Computed values

Formula; Symmetry; Case; Method; Result
pyrite-type SiN2; -; -2.4% (001) biaxial strain; optB86b-vdW; computed E_g 5.53 eV
tetragonal LiAgCrO4; I-4; -; PBEsol+DMFT; "largest lasting magnetic moment of any d shell in the paramagnetic regime 0.000 Bohr magnetons; highest instantaneous on-site magnetic moment of the d electrons 1.687 Bohr magnetons"